DFT results

LiYbPb, (11-20) film, about 10 Å thick, with Au for the outermost Li
functional: HISS
calculated band gap: 0.00 eV

CaAu4Ag2 [I4/mmm]
functional: r2SCAN-L
calculated band gap: 0.00 eV